DFT results

Task: estimate the HSE06 result for the (101̄) Sr₂VO(PO₄)₂ surface [Cc, No. 9] (terminated by 2 O, with O beneath, from the bulk band edges).
Answer: ionization potential 7.03 eV

Task: estimate the r2SCAN+rVV10 result for the (011̄2) Cs₃Tl₂Cl₉ surface [R3̄c, No. 167] (terminated by a half-occupied layer of Cl, with Cs beneath, from the bulk band edges).
Answer: ionization potential 7.51 eV